With r2SCAN meta-GGA, we obtain for HfZrTi [#194] a volume-normalized absorption cross section of a small nanosphere in water (400–700 nm) of 12 μm²/μm³ and a volume-normalized absorption cross section of a small nanosphere in water (700–1350 nm) of 4.3 μm²/μm³.
Calculations on ScNiCu [#63] with r2SCAN meta-GGA yield a volume-normalized absorption cross section of a small nanosphere in water (400–700 nm) of 17 μm²/μm³ and a volume-normalized absorption cross section of a small nanosphere in water (700–1350 nm) of 5.8 μm²/μm³.
With r2SCAN meta-GGA, we obtain for CaZn [Pnma] a volume-normalized absorption cross section of a small nanosphere in water (400–700 nm) of 49 μm²/μm³ and a volume-normalized absorption cross section of a small nanosphere in water (700–1350 nm) of 4.0 μm²/μm³.
With r2SCAN meta-GGA, we obtain for LaIrPF [#129] a volume-normalized absorption cross section of a small nanosphere in water (400–700 nm) of 11 μm²/μm³ and a volume-normalized absorption cross section of a small nanosphere in water (700–1350 nm) of 3.9 μm²/μm³.
Calculations on Ca₃In₂Ga₂ [#12] with r2SCAN meta-GGA yield a volume-normalized absorption cross section of a small nanosphere in water (400–700 nm) of 22 μm²/μm³ and a volume-normalized absorption cross section of a small nanosphere in water (700–1350 nm) of 5.5 μm²/μm³.
Calculations on Ca₂Pt₂GaGe₃ [#8] with r2SCAN meta-GGA yield a volume-normalized absorption cross section of a small nanosphere in water (400–700 nm) of 17 μm²/μm³ and a volume-normalized absorption cross section of a small nanosphere in water (700–1350 nm) of 7.9 μm²/μm³.
Calculations on ScRh₃Si₂ [#74] with r2SCAN meta-GGA yield a volume-normalized absorption cross section of a small nanosphere in water (400–700 nm) of 15 μm²/μm³ and a volume-normalized absorption cross section of a small nanosphere in water (700–1350 nm) of 5.0 μm²/μm³.
Calculations on PrNiGe₃ [#65] with r2SCAN meta-GGA yield a volume-normalized absorption cross section of a small nanosphere in water (400–700 nm) of 14 μm²/μm³ and a volume-normalized absorption cross section of a small nanosphere in water (700–1350 nm) of 4.5 μm²/μm³.
Calculations on Ta₈VGa₂ [#12] with r2SCAN meta-GGA yield a volume-normalized absorption cross section of a small nanosphere in water (400–700 nm) of 12 μm²/μm³ and a volume-normalized absorption cross section of a small nanosphere in water (700–1350 nm) of 4.1 μm²/μm³.
Calculations on TiTaAu [#129] with r2SCAN meta-GGA yield a volume-normalized absorption cross section of a small nanosphere in water (400–700 nm) of 12 μm²/μm³ and a volume-normalized absorption cross section of a small nanosphere in water (700–1350 nm) of 4.8 μm²/μm³.
Calculations on LaY₂InN [#123] with r2SCAN meta-GGA yield a volume-normalized absorption cross section of a small nanosphere in water (400–700 nm) of 19 μm²/μm³ and a volume-normalized absorption cross section of a small nanosphere in water (700–1350 nm) of 3.4 μm²/μm³.
Calculations on Tm2Al3Si2 [C2/m] with r2SCAN meta-GGA yield a volume-normalized absorption cross section of a small nanosphere in water (400–700 nm) of 10 μm²/μm³ and a volume-normalized absorption cross section of a small nanosphere in water (700–1350 nm) of 4.1 μm²/μm³.
Calculations on Sc₆AlSb₂ [#189] with r2SCAN meta-GGA yield a volume-normalized absorption cross section of a small nanosphere in water (400–700 nm) of 17 μm²/μm³ and a volume-normalized absorption cross section of a small nanosphere in water (700–1350 nm) of 4.9 μm²/μm³.
Calculations on Sr₂Pd₂Ag [#15] with r2SCAN meta-GGA yield a volume-normalized absorption cross section of a small nanosphere in water (400–700 nm) of 26 μm²/μm³ and a volume-normalized absorption cross section of a small nanosphere in water (700–1350 nm) of 8.1 μm²/μm³.
Calculations on BaLaN4 [C2] with r2SCAN meta-GGA yield a volume-normalized absorption cross section of a small nanosphere in water (400–700 nm) of 40 μm²/μm³ and a volume-normalized absorption cross section of a small nanosphere in water (700–1350 nm) of 8.1 μm²/μm³.
With r2SCAN meta-GGA, we obtain for Zr₂Rh₃Cu₄ [#12] a volume-normalized absorption cross section of a small nanosphere in water (400–700 nm) of 9.6 μm²/μm³ and a volume-normalized absorption cross section of a small nanosphere in water (700–1350 nm) of 4.8 μm²/μm³.